Computed values

Compound  Space group  Theory  Field gradient Vzz (Sr) [×10²¹ V/m²]  Field gradient's asymmetry (Sr)  Quadrupole coupling size (Sr) [MHz]  Highest NQR line (Sr) [MHz]  Field gradient Vzz (Ca) [×10²¹ V/m²]  Field gradient's asymmetry (Ca)
rhombohedral Sr6CaHf(BO3)6  R-3, no. 148  r²SCAN  -6.22  0.89  45.9  7.13  -1.09  0.00